Relaxed structures from a DFT study of these cases:
- the reaction Ga* + F* + HCOOH(g) → Ga(HCOO)* + HF(g) at the added Ga atom (originally bonded to 6 F) on GaF3(01-12) with one added GaF3 unit
- the reaction Ga(HCOO)* + 2 F* → GaF2(HCOO)(g) at the added Ga atom (originally bonded to 6 F) on GaF3(01-12) with one added GaF3 unit
- the reaction Ga* + 3 F* → GaF3(g) at the added Ga atom (originally bonded to 6 F) on GaF3(01-12) with one added GaF3 unit
- the reaction Ga* + 3 F* + HCOOH(g) → GaF2(HCOO)(g) + HF(g) at the added Ga atom (originally bonded to 6 F) on GaF3(01-12) with one added GaF3 unit
- the etch reaction GaF3(s) + HCOOH(g) → GaF2(HCOO)(g) + HF(g) of bulk GaF3 (R-3c)
- the added Ga atom (originally bonded to 6 F) carrying 1 HCOO (the surface has 1 F fewer) on GaF3(01-12) with one added GaF3 unit

They can include metastable forms and reference structures, such as a clean host or a free molecule. Learned potentials proposed many of the starting structures, and made any amorphous part.

A slab (CF146Ga49HO2), relaxed in r2SCAN+rVV10 with the first 56 atoms held:
199
Lattice="14.2072 0 0 0.9766 14.1736 0 0 0 32.5" pbc="T T F"
F 6.819 0.623 6
F 13.922 0.623 6
F 3.511 4.167 6.001
F 10.614 4.166 6
F 7.306 7.71 6
F 14.411 7.71 6.001
F 3.999 11.253 6.001
F 11.103 11.253 6
F 2.131 0.551 7.268
F 9.235 0.551 7.268
F 4.355 1.89 7.332
F 11.459 1.89 7.331
F 5.927 4.095 7.269
F 13.031 4.095 7.268
F 1.047 5.433 7.332
F 8.151 5.433 7.331
F 2.62 7.638 7.269
F 9.723 7.638 7.268
F 4.843 8.977 7.332
F 11.947 8.977 7.331
F 6.415 11.182 7.269
F 13.519 11.181 7.269
F 1.536 12.52 7.332
F 8.639 12.52 7.331
Ga 0.254 0.226 7.605
Ga 7.357 0.226 7.605
Ga 4.05 3.77 7.606
Ga 11.153 3.77 7.605
Ga 0.742 7.313 7.606
Ga 7.846 7.313 7.605
Ga 4.538 10.857 7.606
Ga 11.642 10.857 7.605
Ga 3.792 0.278 8.02
Ga 10.896 0.278 8.02
Ga 0.484 3.821 8.02
Ga 7.588 3.821 8.02
Ga 4.28 7.365 8.02
Ga 11.384 7.365 8.02
Ga 0.973 10.908 8.02
Ga 8.076 10.908 8.02
F 7.137 2.047 8.249
F 14.241 2.047 8.249
F 2.252 3.317 8.225
F 9.355 3.317 8.225
F 3.829 5.591 8.25
F 10.933 5.591 8.249
F 6.048 6.86 8.226
F 13.151 6.86 8.225
F 7.626 9.134 8.249
F 14.729 9.134 8.25
F 2.74 10.403 8.226
F 9.844 10.403 8.225
F 4.318 12.678 8.249
F 11.421 12.678 8.249
F 6.536 13.947 8.225
F 13.639 13.947 8.225
F 4.577 3.44 9.462
F 11.668 3.451 9.466
F 1.251 6.997 9.482
F 8.367 6.998 9.469
F 5.061 10.535 9.464
F 12.145 10.556 9.49
F 1.745 14.064 9.464
F 8.851 14.087 9.467
F 3.409 0.875 9.71
F 10.519 0.876 9.71
F 7.217 4.43 9.709
F 14.319 4.402 9.712
F 3.938 7.969 9.713
F 11.023 7.971 9.706
F 7.704 11.521 9.706
F 14.799 11.503 9.708
F 2.946 11.504 10.841
F 5.754 0.891 10.85
F 12.869 0.879 10.864
F 1.005 2.208 10.878
F 8.114 2.256 10.875
F 2.464 4.401 10.857
F 9.566 4.447 10.866
F 4.843 5.775 10.863
F 11.924 5.785 10.871
F 6.283 7.995 10.891
F 13.379 7.964 10.932
F 1.518 9.306 10.895
F 8.604 9.344 10.872
F 10.055 11.538 10.9
F 5.288 12.868 10.885
F 12.396 12.875 10.912
Ga 0.457 0.44 11.22
Ga 7.56 0.482 11.218
Ga 4.272 4.008 11.212
Ga 11.369 4.016 11.222
Ga 8.079 7.565 11.229
Ga 4.743 11.089 11.219
Ga 0.986 7.521 11.265
Ga 11.857 11.099 11.272
Ga 4.017 0.469 11.477
Ga 11.115 0.483 11.48
Ga 0.719 3.982 11.477
Ga 7.823 4.031 11.478
Ga 4.541 7.548 11.482
Ga 11.623 7.561 11.467
Ga 1.204 11.078 11.461
Ga 8.301 11.122 11.472
F 2.211 0.034 11.823
F 9.302 0.067 11.83
F 3.737 2.296 11.841
F 10.815 2.316 11.828
F 6.019 3.596 11.83
F 13.11 3.571 11.817
F 0.423 5.798 11.831
F 7.526 5.858 11.844
F 2.754 7.072 11.792
F 9.816 7.13 11.814
F 4.223 9.378 11.842
F 11.301 9.379 11.83
F 6.49 10.689 11.821
F 13.619 10.651 11.827
F 0.917 12.907 11.845
F 7.992 12.952 11.831
F 0.088 1.012 13.021
F 7.157 1.138 12.979
F 3.905 4.645 12.98
F 11.005 4.664 13
F 0.727 8.083 13.04
F 7.833 8.207 13.032
F 4.341 11.729 12.994
F 11.553 11.687 13.057
F 4.541 0.123 13.244
F 11.661 0.203 13.229
F 1.256 3.549 13.213
F 8.365 3.696 13.239
F 5.139 7.212 13.22
F 1.787 10.818 13.22
F 8.808 10.801 13.225
F 11.994 7.191 13.255
F 1.652 5.832 14.276
F 3.066 8.16 14.323
F 2.416 0.93 14.43
F 9.522 1.126 14.386
F 13.393 4.552 14.377
F 8.697 6.024 14.427
F 12.349 9.485 14.39
F 6.705 11.701 14.411
F 13.891 11.726 14.428
F 4.824 2.436 14.473
F 11.944 2.487 14.494
F 6.272 4.564 14.458
F 5.343 9.554 14.476
F 9.08 13.136 14.481
Ga 0.612 0.689 14.737
Ga 7.735 0.758 14.673
Ga 4.465 4.242 14.672
Ga 11.6 4.295 14.69
Ga 4.911 11.325 14.682
Ga 1.331 7.611 14.78
Ga 8.305 7.797 14.753
Ga 12.057 11.335 14.825
F 1.947 13.031 14.913
Ga 0.992 4.205 15.037
Ga 4.235 0.671 15.087
Ga 11.298 0.744 15.075
Ga 8.088 4.263 15.079
F 13.76 7.114 15.12
Ga 4.786 7.771 15.071
Ga 12.025 7.767 15.106
F 10.138 8.073 15.084
Ga 1.384 11.21 15.06
Ga 8.498 11.366 15.073
F 0.806 9.407 15.214
F 10.306 10.895 15.313
F 11.774 13.115 15.317
F 6.094 0.3 15.39
F 13.156 0.297 15.418
F 2.839 3.769 15.394
F 9.948 3.871 15.384
F 4.326 5.925 15.42
F 6.641 7.324 15.38
F 8.046 9.495 15.402
F 3.235 10.853 15.403
F 0.526 2.366 15.465
F 7.606 2.426 15.459
F 4.758 12.98 15.461
F 11.519 5.948 15.556
O 1.915 7.244 16.531
F 0.559 4.769 16.631
F 12.596 10.983 16.565
F 3.824 1.227 16.684
F 10.916 1.311 16.679
F 7.756 4.894 16.668
F 4.488 8.375 16.686
F 8.087 11.893 16.682
F 12.467 8.463 16.8
F 0.889 11.167 16.862
Ga 13.737 9.834 17.502
C 1.678 7.714 17.664
O 0.848 8.602 17.985
H 2.268 7.299 18.486
F 13.208 10.284 19.08

A slab (CF146Ga49HO2), relaxed in r2SCAN+rVV10 with the first 56 atoms held:
199
Lattice="14.2072 0 0 0.9766 14.1736 0 0 0 32.5" pbc="T T F"
F 6.819 0.623 6
F 13.922 0.623 6
F 3.511 4.167 6.001
F 10.614 4.166 6
F 7.306 7.71 6
F 14.411 7.71 6.001
F 3.999 11.253 6.001
F 11.103 11.253 6
F 2.131 0.551 7.268
F 9.235 0.551 7.268
F 4.355 1.89 7.332
F 11.459 1.89 7.331
F 5.927 4.095 7.269
F 13.031 4.095 7.268
F 1.047 5.433 7.332
F 8.151 5.433 7.331
F 2.62 7.638 7.269
F 9.723 7.638 7.268
F 4.843 8.977 7.332
F 11.947 8.977 7.331
F 6.415 11.182 7.269
F 13.519 11.181 7.269
F 1.536 12.52 7.332
F 8.639 12.52 7.331
Ga 0.254 0.226 7.605
Ga 7.357 0.226 7.605
Ga 4.05 3.77 7.606
Ga 11.153 3.77 7.605
Ga 0.742 7.313 7.606
Ga 7.846 7.313 7.605
Ga 4.538 10.857 7.606
Ga 11.642 10.857 7.605
Ga 3.792 0.278 8.02
Ga 10.896 0.278 8.02
Ga 0.484 3.821 8.02
Ga 7.588 3.821 8.02
Ga 4.28 7.365 8.02
Ga 11.384 7.365 8.02
Ga 0.973 10.908 8.02
Ga 8.076 10.908 8.02
F 7.137 2.047 8.249
F 14.241 2.047 8.249
F 2.252 3.317 8.225
F 9.355 3.317 8.225
F 3.829 5.591 8.25
F 10.933 5.591 8.249
F 6.048 6.86 8.226
F 13.151 6.86 8.225
F 7.626 9.134 8.249
F 14.729 9.134 8.25
F 2.74 10.403 8.226
F 9.844 10.403 8.225
F 4.318 12.678 8.249
F 11.421 12.678 8.249
F 6.536 13.947 8.225
F 13.639 13.947 8.225
F 4.573 3.447 9.465
F 11.67 3.436 9.459
F 1.245 7.01 9.491
F 8.372 6.989 9.464
F 5.071 10.536 9.462
F 12.139 10.554 9.497
F 1.753 14.075 9.462
F 8.852 14.081 9.469
F 3.418 0.882 9.709
F 10.519 0.865 9.714
F 7.212 4.425 9.709
F 14.313 4.415 9.708
F 3.923 7.969 9.711
F 10.993 7.988 9.692
F 7.722 11.514 9.713
F 14.808 11.504 9.709
F 11.899 5.776 10.828
F 2.959 11.519 10.835
F 5.767 0.893 10.862
F 12.866 0.884 10.855
F 1.009 2.236 10.865
F 8.113 2.248 10.878
F 2.461 4.423 10.857
F 9.56 4.431 10.859
F 4.829 5.783 10.87
F 6.27 7.982 10.865
F 13.372 7.97 10.894
F 1.517 9.314 10.908
F 8.611 9.334 10.874
F 10.066 11.523 10.922
F 5.302 12.88 10.87
F 12.398 12.863 10.923
Ga 0.463 0.462 11.213
Ga 7.569 0.47 11.222
Ga 4.264 4.016 11.215
Ga 11.364 4.003 11.208
Ga 8.067 7.558 11.214
Ga 4.756 11.1 11.212
Ga 0.972 7.544 11.285
Ga 11.868 11.086 11.29
Ga 11.616 7.552 11.42
Ga 4.023 0.476 11.478
Ga 11.126 0.469 11.485
Ga 0.716 4.005 11.475
Ga 7.816 4.021 11.477
Ga 4.525 7.559 11.481
Ga 1.217 11.098 11.468
Ga 8.313 11.109 11.487
F 2.215 0.056 11.827
F 9.313 0.059 11.837
F 3.734 2.306 11.838
F 10.825 2.302 11.833
F 6.012 3.601 11.835
F 13.106 3.591 11.821
F 0.41 5.82 11.835
F 7.531 5.851 11.84
F 2.735 7.099 11.816
F 9.812 7.14 11.824
F 4.23 9.39 11.836
F 11.317 9.356 11.846
F 13.628 10.647 11.821
F 6.505 10.686 11.824
F 0.914 12.93 11.827
F 8.009 12.938 11.845
F 0.091 1.103 12.981
F 7.196 1.115 12.991
F 10.99 4.647 12.98
F 3.895 4.654 12.987
F 7.742 8.203 12.997
F 4.401 11.75 12.977
F 0.661 8.098 13.079
F 11.555 11.646 13.088
F 4.561 0.148 13.239
F 11.668 0.152 13.237
F 1.246 3.635 13.227
F 8.35 3.683 13.24
F 12.111 7.114 13.166
F 5.099 7.22 13.225
F 1.807 10.805 13.201
F 8.835 10.763 13.245
F 2.471 1.054 14.445
F 13.359 4.582 14.433
F 1.554 5.932 14.394
F 8.648 5.995 14.447
F 3.019 8.163 14.371
F 12.381 9.432 14.419
F 13.893 11.717 14.363
F 9.567 1.056 14.455
F 11.964 2.438 14.454
F 4.845 2.461 14.488
F 6.263 4.582 14.48
F 5.376 9.543 14.457
F 6.764 11.678 14.469
F 2.053 13.102 14.492
F 9.129 13.087 14.491
Ga 0.668 0.722 14.673
Ga 7.772 0.712 14.68
Ga 11.573 4.223 14.66
Ga 4.454 4.26 14.681
Ga 8.231 7.775 14.698
F 10.082 8.082 14.695
Ga 4.96 11.334 14.669
Ga 1.256 7.737 14.848
Ga 12.141 11.288 14.842
Ga 11.904 7.687 14.95
Ga 1.45 11.339 15.04
Ga 4.266 0.691 15.093
Ga 11.373 0.678 15.091
Ga 0.971 4.24 15.072
Ga 8.069 4.228 15.089
Ga 4.751 7.796 15.076
Ga 8.57 11.318 15.094
F 13.672 7.274 15.308
F 0.879 9.537 15.284
F 3.314 10.87 15.347
F 6.126 0.27 15.381
F 13.239 0.255 15.38
F 0.507 2.392 15.434
F 7.613 2.389 15.447
F 2.821 3.801 15.395
F 9.933 3.803 15.369
F 4.294 5.944 15.425
F 6.602 7.314 15.386
F 8.088 9.452 15.435
F 10.398 10.847 15.369
F 4.794 13.01 15.429
F 11.866 13.043 15.411
F 11.409 5.916 15.454
F 12.783 10.799 16.608
F 3.898 1.246 16.702
F 11.039 1.297 16.686
F 0.557 4.781 16.682
F 7.768 4.833 16.695
O 1.769 7.438 16.667
F 4.478 8.392 16.695
F 1.166 11.805 16.703
F 8.22 11.843 16.717
F 11.809 8.248 16.772
Ga 12.94 9.372 17.722
C 1.372 7.875 17.755
O 14.558 8.597 17.995
H 1.971 7.624 18.636
F 12.203 9.714 19.228

A slab (CF146Ga49HO2), relaxed in r2SCAN+rVV10 with the first 56 atoms held:
199
Lattice="14.2072 0 0 0.9766 14.1736 0 0 0 32.5" pbc="T T F"
F 6.819 0.623 6
F 13.922 0.623 6
F 3.511 4.167 6.001
F 10.614 4.166 6
F 7.306 7.71 6
F 14.411 7.71 6.001
F 3.999 11.253 6.001
F 11.103 11.253 6
F 2.131 0.551 7.268
F 9.235 0.551 7.268
F 4.355 1.89 7.332
F 11.459 1.89 7.331
F 5.927 4.095 7.269
F 13.031 4.095 7.268
F 1.047 5.433 7.332
F 8.151 5.433 7.331
F 2.62 7.638 7.269
F 9.723 7.638 7.268
F 4.843 8.977 7.332
F 11.947 8.977 7.331
F 6.415 11.182 7.269
F 13.519 11.181 7.269
F 1.536 12.52 7.332
F 8.639 12.52 7.331
Ga 0.254 0.226 7.605
Ga 7.357 0.226 7.605
Ga 4.05 3.77 7.606
Ga 11.153 3.77 7.605
Ga 0.742 7.313 7.606
Ga 7.846 7.313 7.605
Ga 4.538 10.857 7.606
Ga 11.642 10.857 7.605
Ga 3.792 0.278 8.02
Ga 10.896 0.278 8.02
Ga 0.484 3.821 8.02
Ga 7.588 3.821 8.02
Ga 4.28 7.365 8.02
Ga 11.384 7.365 8.02
Ga 0.973 10.908 8.02
Ga 8.076 10.908 8.02
F 7.137 2.047 8.249
F 14.241 2.047 8.249
F 2.252 3.317 8.225
F 9.355 3.317 8.225
F 3.829 5.591 8.25
F 10.933 5.591 8.249
F 6.048 6.86 8.226
F 13.151 6.86 8.225
F 7.626 9.134 8.249
F 14.729 9.134 8.25
F 2.74 10.403 8.226
F 9.844 10.403 8.225
F 4.318 12.678 8.249
F 11.421 12.678 8.249
F 6.536 13.947 8.225
F 13.639 13.947 8.225
F 11.672 3.432 9.46
F 4.571 3.452 9.471
F 1.239 7.008 9.495
F 8.351 6.99 9.464
F 5.076 10.531 9.459
F 12.135 10.561 9.505
F 1.761 14.079 9.459
F 8.853 14.079 9.47
F 3.423 0.882 9.711
F 10.524 0.853 9.719
F 7.213 4.419 9.711
F 14.328 4.422 9.712
F 3.931 7.96 9.717
F 10.99 7.995 9.683
F 7.726 11.51 9.716
F 14.79 11.532 9.691
F 11.897 5.768 10.821
F 2.966 11.527 10.805
F 5.772 0.89 10.869
F 12.871 0.879 10.855
F 1.02 2.245 10.87
F 8.117 2.239 10.879
F 2.47 4.43 10.869
F 9.562 4.42 10.863
F 4.839 5.785 10.897
F 6.259 7.989 10.902
F 13.367 7.963 10.934
F 1.518 9.32 10.854
F 8.597 9.328 10.881
F 10.068 11.528 10.94
F 5.305 12.878 10.87
F 12.404 12.853 10.939
Ga 0.47 0.471 11.207
Ga 7.576 0.462 11.225
Ga 4.271 4.014 11.227
Ga 11.37 3.995 11.212
Ga 8.052 7.55 11.221
Ga 4.757 11.099 11.205
Ga 0.978 7.554 11.286
Ga 11.868 11.08 11.313
Ga 11.593 7.546 11.406
Ga 1.217 11.102 11.42
Ga 4.029 0.475 11.48
Ga 11.132 0.457 11.493
Ga 0.725 4.017 11.486
Ga 7.819 4.013 11.478
Ga 4.518 7.559 11.501
Ga 8.316 11.103 11.493
F 2.219 0.06 11.828
F 9.318 0.053 11.846
F 3.737 2.302 11.847
F 10.838 2.288 11.835
F 6.016 3.585 11.834
F 13.12 3.588 11.815
F 7.512 5.84 11.841
F 2.739 7.093 11.819
F 9.785 7.115 11.782
F 4.218 9.395 11.839
F 11.295 9.352 11.828
F 13.643 10.639 11.812
F 6.502 10.684 11.826
F 0.924 12.932 11.815
F 8.007 12.932 11.849
F 0.424 5.832 11.865
F 0.093 1.125 12.972
F 7.21 1.101 13
F 3.909 4.642 13.007
F 11 4.6 12.991
F 7.764 8.18 13.022
F 4.4 11.744 12.974
F 0.779 8.157 13.063
F 1.845 10.802 13.136
F 11.592 11.612 13.123
F 4.568 0.134 13.24
F 11.674 0.126 13.246
F 1.275 3.669 13.241
F 8.355 3.666 13.236
F 11.928 7.085 13.154
F 8.849 10.748 13.246
F 5.023 7.245 13.28
F 12.378 9.386 14.337
F 2.49 1.048 14.444
F 13.376 4.491 14.424
F 8.66 5.978 14.438
F 13.917 11.759 14.35
F 2.074 13.113 14.394
F 9.585 1.013 14.5
F 4.861 2.441 14.509
F 11.96 2.388 14.488
F 6.271 4.565 14.472
F 1.664 5.955 14.54
F 5.345 9.526 14.507
F 6.773 11.661 14.451
F 9.142 13.064 14.487
F 2.962 8.166 14.626
Ga 0.685 0.74 14.652
Ga 7.783 0.686 14.687
Ga 4.465 4.243 14.702
Ga 11.583 4.181 14.676
Ga 8.245 7.755 14.73
Ga 4.977 11.323 14.658
F 13.663 7.059 14.887
Ga 1.183 7.74 14.894
F 10.079 8.061 14.894
Ga 12.178 11.2 14.894
Ga 1.466 11.379 14.92
Ga 11.913 7.646 14.962
Ga 11.391 0.617 15.109
Ga 4.284 0.674 15.095
Ga 0.986 4.24 15.098
Ga 8.08 4.21 15.084
Ga 8.59 11.297 15.097
Ga 4.761 7.767 15.158
F 0.834 9.622 15.192
F 3.291 10.888 15.32
F 6.135 0.239 15.382
F 13.282 0.221 15.373
F 7.615 2.368 15.441
F 2.836 3.769 15.413
F 9.931 3.759 15.366
F 6.614 7.287 15.405
F 8.057 9.452 15.421
F 10.411 10.816 15.393
F 4.793 12.988 15.43
F 11.919 12.974 15.447
F 0.534 2.38 15.454
F 4.323 5.911 15.484
F 11.418 5.86 15.468
F 12.939 10.64 16.562
F 3.904 1.188 16.714
F 11.101 1.202 16.725
F 0.544 4.778 16.694
F 7.768 4.817 16.686
F 12.256 8.186 16.685
F 8.204 11.848 16.704
O 1.342 12.074 16.669
F 0.825 7.865 16.787
F 4.515 8.356 16.78
Ga 13.781 9.139 17.458
C 1.334 11.485 17.79
O 0.974 10.317 18.03
H 1.695 12.081 18.636
F 13.202 8.792 19.046

A slab (CF146Ga49HO2), relaxed in r2SCAN+rVV10 with the first 56 atoms held:
199
Lattice="14.2072 0 0 0.9766 14.1736 0 0 0 32.5" pbc="T T F"
F 6.819 0.623 6
F 13.922 0.623 6
F 3.511 4.167 6.001
F 10.614 4.166 6
F 7.306 7.71 6
F 14.411 7.71 6.001
F 3.999 11.253 6.001
F 11.103 11.253 6
F 2.131 0.551 7.268
F 9.235 0.551 7.268
F 4.355 1.89 7.332
F 11.459 1.89 7.331
F 5.927 4.095 7.269
F 13.031 4.095 7.268
F 1.047 5.433 7.332
F 8.151 5.433 7.331
F 2.62 7.638 7.269
F 9.723 7.638 7.268
F 4.843 8.977 7.332
F 11.947 8.977 7.331
F 6.415 11.182 7.269
F 13.519 11.181 7.269
F 1.536 12.52 7.332
F 8.639 12.52 7.331
Ga 0.254 0.226 7.605
Ga 7.357 0.226 7.605
Ga 4.05 3.77 7.606
Ga 11.153 3.77 7.605
Ga 0.742 7.313 7.606
Ga 7.846 7.313 7.605
Ga 4.538 10.857 7.606
Ga 11.642 10.857 7.605
Ga 3.792 0.278 8.02
Ga 10.896 0.278 8.02
Ga 0.484 3.821 8.02
Ga 7.588 3.821 8.02
Ga 4.28 7.365 8.02
Ga 11.384 7.365 8.02
Ga 0.973 10.908 8.02
Ga 8.076 10.908 8.02
F 7.137 2.047 8.249
F 14.241 2.047 8.249
F 2.252 3.317 8.225
F 9.355 3.317 8.225
F 3.829 5.591 8.25
F 10.933 5.591 8.249
F 6.048 6.86 8.226
F 13.151 6.86 8.225
F 7.626 9.134 8.249
F 14.729 9.134 8.25
F 2.74 10.403 8.226
F 9.844 10.403 8.225
F 4.318 12.678 8.249
F 11.421 12.678 8.249
F 6.536 13.947 8.225
F 13.639 13.947 8.225
F 4.583 3.45 9.464
F 11.67 3.45 9.463
F 1.256 6.997 9.484
F 8.368 6.998 9.471
F 5.06 10.531 9.466
F 12.136 10.55 9.493
F 1.73 14.093 9.472
F 8.85 14.08 9.464
F 3.431 0.891 9.704
F 10.503 0.89 9.7
F 7.217 4.435 9.708
F 14.32 4.412 9.71
F 3.936 7.964 9.718
F 11 7.992 9.693
F 14.813 11.433 9.726
F 7.714 11.516 9.711
F 5.761 0.893 10.846
F 11.91 5.793 10.847
F 12.852 0.92 10.871
F 1.007 2.224 10.853
F 8.112 2.259 10.869
F 2.471 4.413 10.861
F 9.564 4.456 10.864
F 4.848 5.781 10.881
F 6.281 7.992 10.9
F 13.38 7.963 10.918
F 1.521 9.293 10.941
F 8.608 9.341 10.881
F 2.942 11.5 10.892
F 10.062 11.534 10.926
F 5.3 12.865 10.874
F 12.37 12.875 10.889
Ga 7.558 0.481 11.21
Ga 4.273 4.008 11.215
Ga 11.369 4.017 11.214
Ga 8.077 7.563 11.226
Ga 4.748 11.092 11.215
Ga 0.443 0.459 11.257
Ga 0.988 7.515 11.266
Ga 11.868 11.103 11.275
Ga 11.617 7.571 11.427
Ga 4.019 0.47 11.474
Ga 11.109 0.49 11.458
Ga 0.723 3.974 11.474
Ga 7.824 4.03 11.474
Ga 4.536 7.552 11.49
Ga 1.205 11.074 11.528
Ga 8.307 11.12 11.482
F 15.017 12.91 11.72
F 2.221 0.039 11.778
F 9.295 0.07 11.818
F 3.745 2.301 11.844
F 10.8 2.325 11.822
F 6.023 3.603 11.836
F 13.106 3.593 11.824
F 0.43 5.792 11.836
F 7.532 5.859 11.85
F 2.756 7.074 11.818
F 9.817 7.143 11.821
F 11.306 9.379 11.842
F 6.5 10.684 11.827
F 7.998 12.947 11.841
F 4.236 9.379 11.853
F 13.603 10.64 11.85
F 0.146 1.099 13.025
F 7.175 1.138 12.976
F 3.914 4.651 12.988
F 11.008 4.685 12.989
F 7.809 8.208 13.032
F 4.378 11.726 12.99
F 0.71 8.021 13.062
F 11.586 11.683 13.091
F 4.578 0.121 13.227
F 11.604 0.141 13.198
F 1.271 3.56 13.214
F 8.366 3.699 13.24
F 12.024 7.184 13.208
F 8.846 10.786 13.237
F 5.105 7.244 13.255
F 1.682 10.73 13.297
F 2.046 13.078 13.832
F 2.514 1.006 14.432
F 9.539 1.11 14.407
F 4.901 2.447 14.445
F 11.917 2.46 14.392
F 13.396 4.494 14.444
F 1.68 5.772 14.354
F 8.69 6.023 14.441
F 3.013 8.149 14.427
F 12.366 9.493 14.441
F 6.756 11.693 14.403
F 6.283 4.6 14.476
F 9.126 13.117 14.483
F 5.321 9.569 14.559
F 13.932 11.76 14.571
Ga 7.757 0.745 14.661
Ga 4.479 4.234 14.671
Ga 11.593 4.248 14.664
Ga 8.285 7.791 14.743
Ga 4.963 11.364 14.673
Ga 0.726 0.563 14.759
Ga 1.301 7.521 14.784
Ga 12.079 11.358 14.855
Ga 11.335 0.73 15.039
Ga 11.992 7.7 15.022
F 10.137 8.077 15.02
Ga 4.279 0.705 15.081
Ga 1.005 4.089 15.064
Ga 8.089 4.25 15.082
F 13.725 7.007 15.108
Ga 4.769 7.765 15.108
Ga 8.54 11.357 15.072
Ga 1.569 11.774 15.066
F 13.139 0.238 15.221
F 14.837 9.275 15.229
F 6.135 0.27 15.378
F 2.875 3.712 15.401
F 9.948 3.841 15.379
F 4.31 5.913 15.437
F 6.63 7.338 15.407
F 8.073 9.487 15.413
F 10.354 10.882 15.371
F 3.255 10.989 15.374
F 11.787 13.098 15.402
F 0.541 2.282 15.461
F 7.612 2.417 15.453
F 11.469 5.921 15.513
F 4.82 13.014 15.457
F 1.952 13.397 16.116
F 11.013 1.336 16.647
F 3.971 1.276 16.698
F 0.623 4.711 16.655
F 7.785 4.878 16.681
O 1.763 7.292 16.653
F 4.444 8.316 16.738
F 12.476 8.395 16.725
F 12.665 10.908 16.673
F 8.135 11.868 16.69
Ga 13.967 9.64 16.821
F 1.017 11.085 16.753
C 1.493 7.726 17.78
O 0.66 8.656 18.088
H 2.008 7.283 18.636
